Simulation summary

DFT-LDA gives tetragonal Zr2TiNbGe2 (P-4m2) (remark: doubtful: it includes the strain energy of another functional's geometry) an energy relative to the composition-weighted average of ZrTiGe and ZrNbGe in their P4/nmm forms of -14.49 meV atom⁻¹.